Computed values

With LAK on r2SCAN geometries, we obtain for an O atom (bonded to 2 Ga and 2 Zn at 1.90 to 2.26 Å) in amorphous In-Ga-Zn oxide (In:Ga:Zn = 1:3:6) (defect-free, quenched sample 5) (remark: such values missed their lab check; a learned potential made the glass) a quadrupole coupling C_Q of ¹⁷O of 2.43 MHz. Calculations on an Y_Al-H_i pair in α-Al2O3 (space group R-3c, no. 167) (charge 0, spin 1/2, about C1 symmetry, nucleus: Y with 6 O at 2.06 to 2.29 Å, part of the defect, 2.78 Å from the atom with the most spin) with DFT-HSE06 (remark: this charge is never the stable one; the isotropic part lacks core polarization) yield a principal ⁸⁹Y hyperfine value (smallest in size) of 2.04 MHz, a principal ⁸⁹Y hyperfine value (middle in size) of 2.15 MHz and a principal ⁸⁹Y hyperfine value (largest in size) of 2.30 MHz. With DFT-HSE06, we obtain for a F_C-Ti_Si pair in 4H-SiC (4H polytype, charge 0, spin 1/2, on the hexagonal site of Si and the quasi-cubic site of C, about Cs symmetry, nucleus: Si with 4 C at 1.86 to 1.91 Å, 3.09 Å from the atom with the most spin, mean of 2 alike) a net spin on the atom (in its Voronoi cell) of 0.012 electrons, a net s spin on the atom (in its PAW sphere) of 0.001 electrons and a net d spin on the atom (in its PAW sphere) of 0.002 electrons. Calculations on the reaction Ir(hfac)(CO)2* → Ir(CF3C(O)CC(CF3)O)(CO)2* + H* on Ir(111) precovered with 4.3 C2H5 per nm² (1.61 nm² cell, hfac: hexafluoroacetylacetonate) with optB88-vdW//rev-vdW-DF2 (remark: the same calculation in rev-vdW-DF2 missed its lab check on clean surfaces' barriers; the barrier may be too high, as the path starts above the reactants' lowest state) yield an activation barrier from the adsorbed reactant of 1.76 eV and an energy of the transition state less that on the clean surface, both relative to the gas of 1.57 eV. With r2SCAN+rVV10, we obtain for RuO4 on the bare palladium (111) surface (0.95 intact molecules per nm²) a deformation energy of the surface of 0.06 eV, a deformation energy of the adsorbate of 0.56 eV, an interaction energy of the deformed adsorbate and surface of -3.17 eV, a nonlocal dispersion term of the adsorption energy of -0.45 eV, a zero-point energy change on adsorption of -0.01 eV and a highest harmonic wavenumber of the adsorbate of 936 cm-1. With DFT-PBEsol, we obtain for H diffusion along the coincidence interface of Ru(0001) with Ti(0001) (CSL-type match of 16:13 surface cells, in-plane rotation 13.9°, Ti strain 2.2% and 2.2%) (remark: the same calculation in r2SCAN missed its lab check; an idealized interface; metastable, as the host can rebuild around the defect; the defect probably lies lower away from the interface) an activation energy including any defect formation (along [2-1-10]) of 0.45 eV, an activation energy including any defect formation (along [01-10]) of 0.45 eV, an activation energy in the easiest direction minus the bulk's of -0.13 eV and an activation energy in the easiest direction minus the bulk's, plus the segregation energy of -0.64 eV. Calculations on a surface In atom (bonded to 5 O, and to Cl of the adsorbate; 0.8 Å below the adsorbate-free surface's top heavy atom) beside reacted HfCl4 (split into Cl3Hf (on In and O) and Cl (on In)) on clean In2O3(111) (bixbyite, space group Ia-3) (adsorbate coverage of 0.56 per nm²) with r2SCAN ΔSCF on r2SCAN+rVV10 geometries (remark: its lab check passed, but had no case like this; other products may be lower) yield a core-level In 3d5/2 binding-energy shift (relative to the substrate's own line) of -0.08 eV, an initial-state part of the In 3d5/2 shift (relative to the substrate's own line) of -0.19 eV and a final-state (screening) part of the In 3d5/2 shift (relative to the substrate's own line) of 0.11 eV. Calculations on gaseous Ge(allyl)Cl3 (name: (allyl)trichlorogermane) with binary-encounter-Bethe (BEB) theory on G0W0 levels//ωB97X-D3(BJ) (remark: not checked against measurements) yield an electron energy at the peak of the ionization cross section of 69 eV. Calculations on an O atom (neighbours Zn at 1.98 Å (which has 4 O), Zn at 1.99 Å (4 O), In at 2.20 Å (3 O), In at 2.30 Å (6 O); 5.43 Å from the defect) at an O vacancy holding one H (charge 0; as H on metal; the missing O was bonded to 2 Ga and 1 Zn; nearest metals Zn at 1.8 Å, Ga at 2.0 Å, Ga at 2.8 Å, Ga at 3.7 Å and Ga at 4.0 Å) in amorphous InGaZnO4 with a low mass density of 5.24 g cm⁻³ with LAK on r2SCAN geometries (remark: not checked against measurements; a learned potential made the glass; this form is never the stable one in HSE06) yield an isotropic ¹⁷O hyperfine coupling of -76.0 MHz, a principal ¹⁷O hyperfine value (smallest in size) of -66.0 MHz, a principal ¹⁷O hyperfine value (middle in size) of -66.0 MHz and a principal ¹⁷O hyperfine value (largest in size) of -98.0 MHz. Calculations on an In atom (bonded to 5 O and 1 H; to 5 O without the defect; 2.40 Å from the defect) at an O vacancy holding one H (charge +1; as H on metal; the missing O was bonded to 4 In; nearest metals In at 2.1 Å, In at 2.2 Å, In at 2.2 Å, In at 2.4 Å and In at 3.8 Å) in amorphous In-Zn oxide (In:Zn = 5:1) with HSE06 on r2SCAN geometries (remark: such values missed their lab check, which had only other elements; a learned potential made the glass; includes a lasting rearrangement of the glass) yield a quadrupole coupling C_Q of ¹¹⁵In of 390 MHz. Calculations on an O atom (bonded to 2 In, 1 Ga and 1 Zn; 3.02 Å from the defect) at interstitial H (charge -1; as H on metal; nearest metals In at 1.9 Å, In at 2.2 Å, In at 2.7 Å, In at 2.8 Å and Ga at 2.9 Å) in amorphous In-Ga-Zn-O (In:Ga:Zn = 3:2:1) with LAK on r2SCAN geometries (remark: such values missed their lab check; a learned potential made the glass; usually not the lowest form at this charge) yield a quadrupole coupling C_Q of ¹⁷O of 3.49 MHz. With DFT-r2SCAN, we obtain for a B_Ga-Mn_Ga pair in GaN (charge 0, C1 symmetry, local vibrational mode: the highest of 9) (remark: may lie within the host's longitudinal optical band) a share of the mode's kinetic energy (on the defect's B) of 0.45, a share of the mode's kinetic energy (on an N 1.68 Å from the defect's B) of 0.10, a share of the mode's kinetic energy (on an N 1.67 Å from the defect's B) of 0.09, a share of the mode's kinetic energy (on an N 1.66 Å from the defect's B) of 0.09, a share of the mode's kinetic energy (on an N 1.62 Å from the defect's B) of 0.05 and an angle of the motion from the c axis (for the defect's B) of 73 degrees.